Task: estimate the HSE06 result for a nearest-neighbor Sr$_{\mathrm{Hf}}$–Sc$_{\mathrm{Hf}}$ pair in HfO$_{2}$ (Pca2$_{1}$, No. 29) (remark: the host may rearrange around Sc_Hf–Sr_Hf(+2); the host may rearrange around Sr_Hf(+2)).
Answer: binding energy of the complex for Sc$_{\mathrm{Hf}}^{×}$ + Sr$_{\mathrm{Hf}}^{••}$ ⇌ (Sc$_{\mathrm{Hf}}$–Sr$_{\mathrm{Hf}}$)$^{••}$ (energy cost of separating the pair) 0.52 eV